{"compound": "K2SiOTe2", "space_group": "#4", "method": "r²SCAN", "theoretical density [g/cm^3]": 3.26, "formation energy with respect to competing phases [meV/atom]": 35, "energy of cohesion [eV atom⁻¹]": 3.76}
{"compound": "BiGeI", "space_group": "#166", "method": "rev-vdW-DF2", "theoretical density [g/cm^3]": 6.27, "formation energy with respect to competing phases [meV/atom]": 138, "total DOS at the Fermi energy [per eV per atom]": 0.11}